Computed values

- tetragonal SrCa2NSb (P4/mmm, #123): PET-OMAD-S (machine-learned potential) (remark: doubtful: the cell and its end members may not have kept one structure) mixing energy relative to Ca3NSb and Sr3NSb in the Pm-3m structure 17.29 meV per atom